[PBEsol] V2ZrO6H2 (P-3m1) (remark: doubtful: it includes the strain energy of another functional's geometry): E_form = -2.1 eV per atom